{"formula": "β-ZrF4(100) with one added ZrF4 unit", "case": "ligand transfer F* + SiCl4 → Cl* + SiFCl3, which hands Cl to the added Zr atom (originally bonded to 6 F; already with 2 Cl in place of as many F), 1.54 nm² cell", "xc": "r²SCAN+rVV10", "remark": "not checked against measurements", "adsorption energy before reaction (negative if bound) [eV]": -0.60, "reaction energy (from the separated reactants to the adsorbed products, before desorption) [eV]": -0.15, "reaction energy (from the separated reactants to the separated products, in the surface's lowest form found) [eV]": -0.25}
{"formula": "reaction Si2Cl6* → 2 SiCl3* on Si-terminated CoSi2(111) precovered with 3.4 acac per nm²", "case": "1.49 nm² cell, acac: acetylacetonate", "xc": "harmonic transition-state theory on RPBE//rev-vdW-DF2", "remark": "the layer has a lower arrangement that the search missed; counts from the reactant's rearranged layer; the top may be too high, as its layer is in a higher form than the reactant's; the barrier may be too low, as DFT didn't follow the whole path; may be too fast, as any rise to the separated fragments isn't counted", "log10 of the reaction probability per collision from the gas (300 °C, if the layer doesn't block it)": -20.3}
{"formula": "CH3OH* → CH3* + OH* on Mo(110) precovered with 5.3 Cl atoms/nm²", "case": "surface cell area 1.12 nm²", "xc": "optB88-vdW//rev-vdW-DF2", "remark": "the same calculation in rev-vdW-DF2 missed its lab check on clean surfaces' barriers; a structure isn't fully relaxed; a lower path, on which other bonds change too, may exist", "activation barrier from the adsorbed reactant [eV]": 1.24, "energy of the transition state relative to the gas-phase reactant [eV]": 0.49, "energy of the transition state less that on the clean surface, both relative to the gas [eV]": 0.34}
{"formula": "hydroxyl-terminated monoclinic ZrO2 (-111) (terminal OH: 2.3 nm⁻², bridging OH: 2.3 nm⁻², H2O: 2.3 nm⁻²)", "case": "adsorbed product of the step O-H* + ZnEt2 → O-ZnEt* + C2H6, surface concentration Γ = 0.75 nm⁻²", "xc": "r²SCAN on r²SCAN+rVV10 geometries", "remark": "the product may have lower forms", "shift of the vacuum level by the adsorbate (relative to the adsorbate-free surface) [eV]": 0.06}
{"formula": "elemental silicon-I", "case": "defect pair of a N substitutional and O in an interstitial position, μ_tot(q = 0) = 1 μB, μ_tot(q = -1) = 0 μB", "xc": "r²SCAN + one-dimensional multiphonon theory with HSE06 coupling", "remark": "from an extrapolated curve; other routes probably dominate; such values missed their lab check badly, and real capture can be far faster", "direct multiphonon capture cross-section at 300 K (hole capture at charge -1) [cm²]": 5.4e-17}
{"formula": "bare Ru(0001)", "case": "band of the bend of CH bonded to two C and Ru (mixed with the bend of CH bonded to two C and two Ru; the 2nd highest in wavenumber of 6 such; one mode per cell) at the reacting site before the step C5H5* → C5H4* + H* (earlier: Cp is adsorbed alone), 1.0 nm² cell", "xc": "PBEsol", "remark": "not checked against measurements", "infrared intensity (per cell, field normal to the surface) [km/mol]": 0.0}
{"formula": "single Cr adatom on TiN(111) with 1 ML of O occupying the sites of the next N layer", "xc": "r²SCAN+rVV10", "remark": "an idealized termination", "distance to the nearest O atom (at its lowest site) [Å]": 2.05, "height above the clean surface's outermost atom (at its lowest site) [Å]": 1.27, "Bader charge (at its lowest site) [e]": 1.16, "magnitude of its Hirshfeld spin moment (at its lowest site) [μB]": 4.14}
{"formula": "amorphous In-Zn mixed oxide with a molar In-to-Zn ratio of 1:5", "case": "In atom (bonded to 4 O; to 5 O without the defect; 2.63 Å from the defect) at an O vacancy (charge 0; the missing O was bonded to 1 In and 3 Zn; nearest metals Zn at 1.3 Å, Zn at 1.5 Å, Zn at 2.1 Å, In at 2.6 Å and In at 3.4 Å)", "xc": "HSE06 on r²SCAN geometries", "remark": "such values missed their lab check, which had only other elements; a learned potential made the glass; includes a lasting rearrangement of the glass; the sign means little, as η is near 1", "quadrupole coupling C_Q of ¹¹⁵In [MHz]": -266}
{"formula": "aqueous Mo-O scission with F⁻ as the etching species (MoO2(OH)-OMoO2OH cluster for MoO3)", "case": "4 added explicit waters, c(etchant) = 1 mol/L, via initial addition of the new group to the metal", "xc": "PBE0-D3(BJ)/SMD//B3LYP-D4", "remark": "this method missed its lab check; includes the metal's uptake of water; the metal may hold too few waters; forms with a further bridge, which can be much lower, were left out", "Gibbs energy of the reactant complex relative to the separated reactants (25 °C) [kJ/mol]": -29.6, "Gibbs energy of the first transition state relative to the separated reactants (Mo-F forms and H transfer, 25 °C) [kJ/mol]": -32.8, "Gibbs energy of the intermediate relative to the separated reactants (with the bond whole and a new group other than water on the metal, 25 °C) [kJ/mol]": -48.9, "Gibbs energy of the second transition state relative to the separated reactants (Mo-O breaks and H transfer, 25 °C) [kJ/mol]": -21.1, "Gibbs energy of the product complex relative to the separated reactants (25 °C) [kJ/mol]": -28.8}
{"formula": "aqueous [VF2(OH)(H2O)3]", "case": "octahedral, triplet", "xc": "B3LYP-D4/C-PCM with no outer waters", "highest harmonic wavenumber [cm-1]": 3835}
{"formula": "clean (-111) facet of monoclinic HfO2", "case": "reaction TiCl3* → TiCl2* + Cl* (further dissociation; following TiCl4 → TiCl3* + Cl*; the grafted Ti is bonded to two O of the surface), 1.31 nm² surface cell", "xc": "rev-vdW-DF2//r²SCAN+rVV10", "remark": "not checked against measurements", "activation barrier [eV]": 0.07, "reverse barrier [eV]": 0.14}
{"formula": "Zn-Hf co-doped wurtzite Al0.67Sc0.33N with 8.33% Zn and 8.33% Hf on the cation sites", "case": "0 GPa, one Al24Sc16Hf4Zn4N48 quasirandom supercell, spatially uniform +P to −P switching through P6_3/mmc", "xc": "r²SCAN+rVV10", "remark": "this method missed its lab check; real films switch at far lower fields", "intrinsic coercive field from the path's steepest slope (forward) [MV/cm]": 7.2, "intrinsic coercive field from the path's steepest slope (backward) [MV/cm]": 6.3}
{"formula": "amorphous Ga-Zn oxide (Ga:Zn = 5:1)", "case": "Ga atom (bonded to 4 O at 1.82 to 1.92 Å) (the highest in coupling of 3 such), defect-free, quenched sample 6", "xc": "r²SCAN with semicore states", "remark": "such values missed their lab check; a learned potential made the glass", "quadrupole coupling C_Q of ⁷¹Ga [MHz]": 15.8}
{"formula": "aqueous cleavage of the Hf-O bond of Hf(OH)3-OZr(OH)3 (a cluster model of doped or mixed HfO2) by F⁻", "case": "3 added explicit waters, c(etchant) = 1 mol/L, via initial addition of the new group to the metal", "xc": "ωB97M-V/SMD//B3LYP-D4", "remark": "this method missed its lab check; includes the metal's uptake of water; the metal may hold too few waters; forms with a further bridge, which can be much lower, were left out", "electronic energy of the reactant complex relative to the separated reactants [kJ/mol]": -150.3, "electronic energy of the first transition state relative to the separated reactants (Hf-F forms) [kJ/mol]": -129.5, "electronic energy of the intermediate relative to the separated reactants (with the bond whole and a new group other than water on the metal) [kJ/mol]": -198.8, "electronic energy of the second transition state relative to the separated reactants (Hf-O breaks) [kJ/mol]": -150.3}
{"formula": "cubic boron nitride", "case": "defect pair of substitutional S on the N site and a N vacancy, most stable configuration on the diffusion path", "xc": "HSE06", "remark": "the pair may not be bound; not checked against measurements", "lowest principal value of the elastic dipole (positive if it expands the crystal) (charge +2, Fermi level at the valence band top) [eV]": 11.2, "middle principal value of the elastic dipole (positive if it expands the crystal) (charge +2, Fermi level at the valence band top) [eV]": 25.1, "highest principal value of the elastic dipole (positive if it expands the crystal) (charge +2, Fermi level at the valence band top) [eV]": 27.1}
{"formula": "am-InGaZnO4", "case": "O atom (bonded to 1 In, 1 Ga and 1 Zn; 2.80 Å from the defect) at an O vacancy with one H 4.0 Å away (charge -1; as H on metal; the missing O was bonded to 1 In, 1 Ga and 1 Zn; the metals nearest to the vacant site are Ga at 1.4 Å, In at 1.7 Å, Zn at 2.2 Å, Zn at 3.3 Å and In at 3.5 Å)", "xc": "LAK on r²SCAN geometries", "remark": "such values missed their lab check; a learned potential made the glass; metals trap two of the electrons, and in HSE06 such forms are almost never as stable as charge +1", "quadrupole coupling C_Q of ¹⁷O [MHz]": 4.46}
{"formula": "a Si dangling bond (backed by three O) near the interface of SiO2 on Si0.75Ge0.25(110) strained to Si", "case": "4.3 Å into the amorphous SiO2 from interface 2, total charge 0, reaction: Si• + H2S → Si-SH + H", "xc": "r²SCAN+rVV10", "remark": "one path at one site in one model; the bonds that change differ from those named; an end point may not be fully relaxed; may include a change elsewhere in the stack; only one step of a longer route, starting from an intermediate; not checked against measurements", "energy of the transition state relative to the neutral dangling bond alone and H2S in the gas [eV]": 0.26, "energy of the final state relative to the neutral dangling bond alone and H2S in the gas [eV]": -0.08}
{"formula": "GaSb (gallium(III) antimonide)", "sg": "F-43m", "case": "PKA on the Sb sublattice, primary knock-on atom with 4 bonds to Ga, given 14.3 eV of kinetic energy along [-0.2 -1 -0.57], 29° from head-on with a bonded neighbor, aimed 1.3 Å wide of the Ga atom 2.3 Å ahead, one 144-atom simulation at 0 K", "xc": "r²SCAN molecular dynamics", "kinetic energy of the struck atom (at 78.31 fs) [eV]": 2.17, "kinetic energy of the struck atom (at 115.21 fs) [eV]": 0.50, "kinetic energy of the struck atom (at 175.62 fs) [eV]": 0.02, "kinetic energy of the struck atom (at 258.12 fs) [eV]": 0.14, "kinetic energy of the struck atom (at 385.62 fs) [eV]": 0.42, "kinetic energy of the struck atom (at 573.12 fs) [eV]": 0.55}
{"formula": "zinc-blende SiGe", "sg": "F-43m", "case": "Nb on Si's site, an ordered alloy, charge -1, spin 1, about Td symmetry, nucleus: Si with 4 Ge at 2.38 to 2.40 Å, 3.96 Å from the atom with the most spin, mean of 12 alike", "xc": "r²SCAN on HSE06 geometries", "remark": "the isotropic part lacks core polarization", "isotropic ²⁹Si hyperfine coupling a [MHz]": -24.8, "axial ²⁹Si hyperfine coupling b (A∥ = a + 2b) [MHz]": -0.80}
{"formula": "corundum (aluminium oxide)", "case": "substitutional vanadium on the Al site, defect charge +1, electron spin 1/2, point symmetry ~C1", "xc": "r²SCAN on HSE06 geometries", "net spin on all the Al atoms [electrons]": 0.01, "net spin on all the O atoms [electrons]": 0.03, "net spin on all the V atoms [electrons]": 0.96}
{"formula": "beta-trisilicon tetranitride", "case": "defect pair of substitutional Ge on the Si site and H in an interstitial position, M_tot = 1 μ_B at q = -2, M_tot = 0 μ_B at q = -3, metastable state at q = -2", "xc": "HISS + one-dimensional multiphonon theory with HSE06 coupling", "remark": "it has rearranged away from the named sites; one charge is never the lowest (negative U); the pair isn't bound at some charges; the repulsion is overstated; such values missed their lab check badly, and real capture can be far faster", "direct multiphonon capture cross-section at 300 K (electron capture at charge -2) [cm²]": 2.2e-20}
{"formula": "a-InGaZnO (In:Ga:Zn = 5:1:6)", "case": "O atom (bonded to 1 In, 1 Ga and 2 Zn; to 1 In and 3 Zn without the defect; 3.45 Å from the defect) at an O vacancy holding two H (charge 0; as two H on metals; the missing O was bonded to 4 Zn; nearest metals Zn at 1.9 Å, Zn at 1.9 Å, Zn at 1.9 Å, Zn at 2.2 Å and Ga at 3.5 Å)", "xc": "LAK on r²SCAN geometries", "remark": "such values missed their lab check; a learned potential made the glass", "quadrupole coupling C_Q of ¹⁷O [MHz]": 2.29}
{"formula": "amorphous In-Zn mixed oxide with a molar In-to-Zn ratio of 1:2", "case": "O atom (bonded to 1 In and 3 Zn; 3.06 Å from the defect) at an O vacancy holding two H (charge 0; as two H on metals; the missing O was bonded to 1 In and 3 Zn; nearest metals Zn at 1.9 Å, Zn at 2.0 Å, In at 2.1 Å, Zn at 2.7 Å and Zn at 2.9 Å)", "xc": "r2SCAN", "remark": "not checked against measurements; a learned potential made the glass; with the core hole its sign may differ", "initial-state O 1s binding-energy shift (relative to its element's mean in the defect-free film) [eV]": 0.12, "initial-state O 1s binding-energy shift (relative to the same atom without the defect) [eV]": -0.30}
{"formula": "the aqueous cleavage of the Si-N bond of Si(NH2)3-NH2 (a cluster model of silicon nitride) by H3PO4", "case": "no further explicit waters, etchant at 1 mol/L, an alternative to the lowest path found, associative path", "xc": "r²SCAN-D4/SMD//B3LYP-D4", "remark": "this method missed its lab check; ωB97M-V's Si-N barriers are far below those from measured etch rates", "Gibbs energy barrier at 25 °C (largest rise from the reactants or any minimum reached first) [kJ/mol]": 37.4}